Simulation summary

r2SCAN, with PBEsol+U's ε∞ predicts that Li2 Mn1 Se4 Sn1 (space group Pc) has a highest zone-centre vibrational frequency including the LO shift of 355 cm-1.
r2SCAN+U, with HSE06's ε∞ gives Al2 O5 V1 (space group Cmcm) a highest zone-centre vibrational frequency including the LO shift of 944 cm-1 and a refractive index for light polarised along the slowest principal axis of 2.02.
r2SCAN+U, with HSE06's ε∞ predicts that Li4 Mn1 Ni3 O16 P4 (space group Pm) has a highest zone-centre vibrational frequency including the LO shift of 1176 cm-1 and a birefringence Δn at zero frequency of 0.133.
r2SCAN, with HSE06's ε∞ predicts that Ge1 Mn1 Na2 O4 (space group Pc) has a highest zone-centre vibrational frequency including the LO shift of 792 cm-1.
r2SCAN+U, with HSE06's ε∞ gives CrTiSbO6 (space group P42nm) a highest zone-centre vibrational frequency including the LO shift of 812 cm-1 and a birefringence Δn at zero frequency of 0.135.
r2SCAN+U, with PBEsol+U's ε∞ gives Bi2NiMnO6 (space group C2/c) a highest zone-centre vibrational frequency including the LO shift of 639 cm-1 and a refractive index for light polarised along the slowest principal axis of 2.99.
r2SCAN+U, with HSE06's ε∞ gives NdFeO3 (space group Pnma) a highest zone-centre vibrational frequency including the LO shift of 659 cm-1 and a birefringence Δn at zero frequency of 0.225.
r2SCAN+U, with HSE06's ε∞ gives Co1 Mg2 O8 V2 (space group Cmce) a highest zone-centre vibrational frequency including the LO shift of 958 cm-1 and a birefringence Δn at zero frequency of 0.0143.
r2SCAN+U, with HSE06's ε∞ predicts that Fe2 O6 W1 (space group Pbcn) has a highest zone-centre vibrational frequency including the LO shift of 848 cm-1 and a refractive index for light polarised along the slowest principal axis of 2.52.
r2SCAN+U+rVV10, with HSE06's ε∞ gives Fe1 Mo1 O7 V1 (space group P-1) a highest zone-centre vibrational frequency including the LO shift of 1046 cm-1 and a refractive index for light polarised along the slowest principal axis of 2.09.
r2SCAN+U, with HSE06's ε∞ gives Mo1 O6 V3 (space group R3) a highest zone-centre vibrational frequency including the LO shift of 697 cm-1 and a birefringence Δn at zero frequency of 0.126.
r2SCAN+U, with HSE06's ε∞ predicts that Cr1 H1 O4 Ti1 (space group Pmc21) has a highest zone-centre vibrational frequency including the LO shift of 3681 cm-1.
r2SCAN+U, with HSE06's ε∞ predicts that Ni1 O6 V2 (space group P-1) has a highest zone-centre vibrational frequency including the LO shift of 1038 cm-1 and a birefringence Δn at zero frequency of 1.075.
r2SCAN, with HSE06's ε∞ predicts that Mn1 Na2 O4 Si1 (space group Pc) has a highest zone-centre vibrational frequency including the LO shift of 985 cm-1.
r2SCAN+U, with HSE06's ε∞ predicts that Mn3 O6 Te1 (space group R-3) has a highest zone-centre vibrational frequency including the LO shift of 725 cm-1 and a birefringence Δn at zero frequency of 0.286.
r2SCAN+U, with PBEsol+U's ε∞ gives Co1 F6 Li1 Ni1 (space group P42nm) a highest zone-centre vibrational frequency including the LO shift of 590 cm-1.